Simulation summary

PbMgSe2 (R3m, No. 160) | r2SCAN+rVV10 | electron effective mass 0.35 m0
AuGaTeSe (I2_12_12_1, No. 24) | r2SCAN (remark: doubtful: the cell and its end members may not have kept one structure) | mixing enthalpy with respect to I-42d AuGaTe2 and I-42d AuGaSe2 16.00 meV/atom
Al4As3Sb (Amm2) | LDA (remark: doubtful: it includes the strain energy of another functional's geometry) | formation energy from the elements -0.4 eV atom⁻¹
Ca3SnF2 (Cmcm, No. 63), +1.6% biaxial strain in the (001) plane | r2SCAN | volume per atom 23 Å³/atom
MoWTe4 (P-6m2, No. 187), 1 + 1 superlattice | HSE06 | calculated band gap E_g 1.2 eV
Zr2IrNi3 (R-3m) | SevenNet-0 (machine-learned potential) | C44 40.48 GPa | Poisson's ratio (Hill) 0.377 | longitudinal sound speed in the polycrystalline material 4.884 km/s | polycrystalline transverse sound velocity 2.169 km/s | θ_D from the mean sound velocity 297.5 K
Al2Si2O7 (C2/m, No. 12) | TM | formation energy from the elements -2.9 eV atom⁻¹; vs observed: Al2Si2O7 (metakaolinite): formation enthalpy -792.7 kcal/mol (298 K)
Co3CuAl2 (P4mm, No. 99), +1.5% biaxial strain in the (001) plane | MACE-MPA-0 (machine-learned potential) | total energy per atom referenced to zero strain 1.859 meV/atom | half-trace of the in-plane stress tensor (compression negative) 1.721 GPa